Calculated properties

Q: What does DFT-HSE06 give for a Ti–Zr defect pair (Ti_Al–Zr_Al) in wurtzite AlN (charge -1, spin 1/2, about Cs symmetry, nucleus: N with 2 Al at 1.80 Å, 1 Ti at 2.05 Å and 1 Zr at 2.09 Å, 2.09 Å from the atom with the most spin) (remark: the ground state is unsure)?
A: The ¹⁴N principal hyperfine coupling constant (smallest in magnitude) is 0.15 MHz, the intermediate-magnitude principal value of the ¹⁴N hyperfine tensor is -3.01 MHz, the A(¹⁴N) principal value (largest in magnitude) is -3.88 MHz and the part of the ¹⁴N hyperfine constant a_iso due to core-electron spin polarization is -0.32 MHz.